First-principles data

Q: What does r²SCAN+rVV10 give for Mg5(CO3)4(OH)2·4H2O in P21/c?
A: The conduction-band density-of-states effective mass is 0.64 m₀, the electron effective density of states (Nc) at 300 K is 1.3e+19 cm⁻³, the energy separation to the next conduction band is 0.75 eV, the hole effective mass is 24 m₀, the density of states effective mass of holes is 13 m₀ and the valence-band effective DOS at 300 K is 1.2e+21 cm⁻³.

Q: What does r²SCAN+SOC give for C9H14Cl6N2O4 in P21?
A: The spin splitting of the valence band is 0.00 meV and the CB spin splitting is 1 meV.

Task: estimate the r2SCAN meta-GGA result for TiNbAlC in P-6m2.
Answer: average partial charge on titanium by Bader partitioning 1.45 e, average partial charge on niobium by Bader partitioning 1.06 e, average partial charge on aluminum by Bader partitioning -0.57 e and average partial charge on carbon by Bader partitioning -1.93 e

Q: What does r²SCAN+U+rVV10 give for CoC8O4F4·4H2O in P-1?
A: The elastic stiffness C45 is 5.8 GPa, the elastic stiffness C46 is -2.6 GPa and the elastic stiffness C56 is -7.6 GPa.